Q: What does PBE+D3(BJ) give for trigonal ordered TiSe$_{1.5}$Te$_{0.5}$ (space group No. 164)?
A: The electronic density of states near the Fermi level (within about 0.4 eV) is 0.406 states/eV per atom.

Q: What does PBE+D3(BJ) give for Re2WTiTe8 (space group Pm) (at 0.5 GPa)?
A: The electronic density of states near the Fermi level (within about 0.4 eV) is 0.447 states/eV per atom.

Q: What does PBEsol give for Mo6CaS8 (space group R-3) (remark: doubtful)?
A: The electronic density of states near the Fermi level (within about 0.4 eV) is 0.454 states/eV per atom.

Task: estimate the PBEsol result for IrNi2Cu (space group P4/mmm).
Answer: electronic density of states near the Fermi level (within about 0.4 eV) 1.529 states/eV per atom, spin polarisation in the vicinity of the Fermi level -20.81 % and largest local spin magnetic moment μ$_{spin}$ 0.437 Bohr magnetons